Simulation summary

Compound	Space group	Case	Method	Remark	Result
beta-SbO2	-	V_O defect, 8f position, fractional coordinates 0.19, 0.45, 0.68, synthesis conditions most favouring the defect	r2SCAN with HSE06 band edges	-	formation energy with Fermi level in mid gap 1.65 eV
Cr3Al	#223	(100) face, terminated by half a layer of Cr, with Cr2Al beneath	r2SCAN	-	moment within spheres of topmost atoms (Cr) 3.51 μB
AlZrSbO6	#102	(111) face, O-terminated, with Sb beneath, from the bulk band edges	HSE06	-	ionization energy 7.69 eV
ordered ZnSiAs0.5P1.5	#5	Nb_Si defect, under the most favorable growth conditions for the defect	r2SCAN with HSE06 band edges	-	formation energy with Fermi level in mid gap 2.27 eV
Al4TiO8	#12	V_O defect, 4i Wyckoff site with reduced coordinates (0.36, 0, 0.54)	r2SCAN with HSE06 band edges	further charges may be stable	emission width at 300 K (hole capture at charge +1) 0.66 eV
Rh2B	Pnma	(001) surface, ending in Rh over RhB	r2SCAN	-	work function 4.79 eV
ordered In1.5Ga0.5O3	#206	Mg_Ga defect, under the most favorable growth conditions for the defect	r2SCAN with HSE06 band edges	further charges may be stable	formation energy with Fermi level at valence band top (charge +1) 1.98 eV; formation energy with Fermi level at valence band top (charge 0) 1.88 eV; formation energy with Fermi level at valence band top (charge -1) 2.68 eV
perovskite-type ScRh3B	-	(110) face, terminated by half a layer of Rh, with ScRhB beneath	r2SCAN	-	outer atoms move out from slab middle (Rh) -0.19 Å